DFT results

We ran DFT (r2SCAN) on recoil-free γ-ray resonance absorption by osmium-189 in orthorhombic ThOs₂B₂ (space group #70) and found that its quadrupole coupling eQV_zz at the Os site is 23.46 mm/s, its electric field gradient Vzz at Os is 32.9 ×10²¹ V/m² and its electric field gradient asymmetry η at the osmium nucleus is 0.26. When the 189Os Mössbauer spectrum of GdOs2GeSi (space group I4mm) is calculated with DFT (r2SCAN), the quadrupole coupling eQV_zz at the Os site is 11.78 mm/s, the electric field gradient Vzz at Os is 16.5 ×10²¹ V/m² and the electric field gradient asymmetry η at the osmium nucleus is 0.57. We ran DFT (r2SCAN) on recoil-free γ-ray resonance absorption by osmium-189 in monoclinic Cu₂ZnOsO₆ (space group #15) and found that its quadrupole coupling eQV_zz at the Os site is -14.94 mm/s, its electric field gradient Vzz at Os is -21.0 ×10²¹ V/m² and its electric field gradient asymmetry η at the osmium nucleus is 0.09. When recoil-free γ-ray resonance absorption by osmium-189 in cubic BaOs₄Sb₁₂ (space group #204) is calculated with DFT (r2SCAN), the quadrupole coupling eQV_zz at the Os site is 8.16 mm/s, the electric field gradient Vzz at Os is 11.5 ×10²¹ V/m² and the electric field gradient asymmetry η at the osmium nucleus is 0.00. When recoil-free γ-ray resonance absorption by osmium-189 in orthorhombic K₂BaOsO₅ (space group #71) is calculated with DFT (r2SCAN), the quadrupole coupling eQV_zz at the Os site is -1.12 mm/s, the electric field gradient Vzz at Os is -1.58 ×10²¹ V/m² and the electric field gradient asymmetry η at the osmium nucleus is 0.59. When the 189Os Mössbauer spectrum of Pa4OsRh3 (space group Pmm2) is calculated with DFT (r2SCAN), the quadrupole coupling eQV_zz at the Os site is -20.23 mm/s, the electric field gradient Vzz at Os is -28.4 ×10²¹ V/m² and the electric field gradient asymmetry η at the osmium nucleus is 0.60. We ran DFT (r2SCAN) on recoil-free γ-ray resonance absorption by osmium-189 in monoclinic Ba₂OsO₅(OH) (space group #8) and found that its quadrupole coupling eQV_zz at the Os site is 15.95 mm/s, its electric field gradient Vzz at Os is 22.4 ×10²¹ V/m² and its electric field gradient asymmetry η at the osmium nucleus is 0.82. We ran r2SCAN+rVV10 on recoil-free γ-ray resonance absorption by osmium-189 in monoclinic Pr₃OsI₃ (space group #11) and found that its quadrupole coupling eQV_zz at the Os site is -6.60 mm/s, its electric field gradient Vzz at Os is -9.27 ×10²¹ V/m² and its electric field gradient asymmetry η at the osmium nucleus is 0.32. We ran DFT (r2SCAN) on recoil-free γ-ray resonance absorption by osmium-189 in trigonal NaLiOsCl₆ (space group #163) and found that its quadrupole coupling eQV_zz at the Os site is 27.23 mm/s, its electric field gradient Vzz at Os is 38.2 ×10²¹ V/m² and its electric field gradient asymmetry η at the osmium nucleus is 0.07. When the 189Os Mössbauer spectrum of CuOs2F12 (space group P-1) is calculated with r2SCAN+rVV10, the quadrupole coupling eQV_zz at the Os site is -6.10 mm/s, the electric field gradient Vzz at Os is -8.56 ×10²¹ V/m² and the electric field gradient asymmetry η at the osmium nucleus is 0.83. When recoil-free γ-ray resonance absorption by osmium-189 in trigonal PbCrOsO₆ (space group #149) is calculated with DFT (r2SCAN), the quadrupole coupling eQV_zz at the Os site is -11.35 mm/s, the electric field gradient Vzz at Os is -15.9 ×10²¹ V/m² and the electric field gradient asymmetry η at the osmium nucleus is 0.00. When recoil-free γ-ray resonance absorption by osmium-189 in monoclinic TlCuOsO₅ (space group #15) is calculated with DFT (r2SCAN), the quadrupole coupling eQV_zz at the Os site is 19.28 mm/s, the electric field gradient Vzz at Os is 27.1 ×10²¹ V/m² and the electric field gradient asymmetry η at the osmium nucleus is 0.33.